First-principles data

Crystal & Symmetry & Case & Functional & Quadrupole coupling eQVzz/h of ¹⁷O [MHz] & Net spin on the atom (in its Voronoi cell) [electrons] \\
\hline
monoclinic hafnium(IV) oxide & No. 14 & lutetium on the hafnium site neighboring titanium on the hafnium site, charge +2, spin 3/2, about C1 symmetry, nucleus: O with 1 Ti at 2.12 Å and 2 Hf at 2.24 to 2.29 Å, with the most spin & r²SCAN on HSE06 geometries & -12.3 & 0.758 \\